{"compound": "reaction Ru(acac)3(g) + 8 O3(g) → Ru(s) + 15 CO2(g) + 21/2 H2(g)", "system": "acac: acetylacetonate", "method": "RPBE//rev-vdW-DF2", "remark": "this method missed its lab check, putting depositions too far uphill", "electronic reaction energy [eV]": -58.19, "reaction free energy with each gas at 1 bar (200 °C) [eV]": -69.92, "reaction free energy with each gas at 1 bar (300 °C) [eV]": -72.00, "reaction free energy with each gas at 1 bar (400 °C) [eV]": -74.10}